According to SevenNet-l3i5+D3(BJ) (machine-learned potential), Zn2SeS (P-4m2, No. 115) has an atomic volume of 21.1 A^3/atom.